Calculated properties

formula	symmetry	case	theory	remark	result
tetragonal Pt₅InBi	P4/mmm	tin-on-bismuth substitution (SnBi), 1 in 4	PBEsol	-	energy of substitution -1.1 eV
Mg3Cd2Zn3Se8	Pm	Hg substituting for Zn (site 2 of 3), 1 in 6	GW (G0W0 from r²SCAN)	-	computed maximum bandgap in the neighbourhood of the Fermi energy 2.313 eV; computed highest occupied to lowest unoccupied eigenvalue gap 2.313 eV
cubic Nb₈Mn₅Fe₃	Pm3̄m	-	SevenNet-l3i5 (machine-learned potential)	-	E_f -0.1 eV/atom
monoclinic InAl₄As₃Sb₂ (0 1 0)	Cm	4.2 Å film	PBEsol	-	ionization potential 5.3 eV
hexagonal LaCo	P6₃/mmc	neutral lanthanum-site vacancy (VLa), 32-atom cell	SOGGA	doubtful	net spin magnetization integrated over the cell 7.441 μB
trigonal LaRh₂P₂	P3₂21	neutral phosphorus self-interstitial (Pᵢ), 30-atom cell, from the pure elements	r²SCAN	-	energy of formation 1.5 eV
TaRh₂Al	-	(110) film, about 10 Å thick, with Sn for the outermost Al	HSE06	-	density of states within about 0.2 eV of the Fermi energy 0.445 states/eV per atom
tetragonal TiCoSi	P4/nmm	neutral titanium on the silicon site (TiSi), 24-atom cell, from the pure elements	HSE06	doubtful: it includes the strain energy of another functional's geometry	energy of formation 3.2 eV
Ba2Nb2O7	Cmc21	Zr substituting for Nb (6-fold site), 1 in 8	TASK	-	net spin magnetization integrated over the cell 1.017 μB; largest atomic spin magnetic moment 0.482 μB
ScIn2Te4	C2/m	-	LDA	-	density of states within about 0.4 eV of the Fermi energy 0.455 states/eV per atom
tetragonal V₂Fe₃Al (1 0 1)	P4/mmm	10.8 Å film	PBEsol	-	mean nearest-neighbour (NN) spacing 2.349 Å; slab thickness between the outermost nuclei 9.692 Å; minimum nearest-neighbour distance 2.186 Å
trigonal MgScSe₂	P3̄m1	-	r²SCAN	-	density of states within about 0.4 eV of the Fermi energy 0.343 states/eV per atom